Computed values

Mo-site-doped 2H-MoS₂ (P63/mmc) with an atomic ratio Tc/(Mo + Tc) of 4.17% (7.7×10²⁰ cm⁻³), bulk layered crystal, periodic array of neutral dopants, at the undoped r2SCAN+rVV10 lattice, site symmetry mm2; r2SCAN+rVV10 (remark: not checked against measurements; another form is close in energy, and other methods may prefer it); average bond length around Tc 2.386 Å; minimum nearest-neighbor bond length d_min of Tc 2.356 Å; largest first-shell Tc–neighbor separation 2.401 Å; off-site displacement of the technetium atom 0.12 Å; spin magnetic moment per dopant atom 0.99 μB; average nearest-neighbor distance of the replaced atom in the undoped crystal 2.405 Å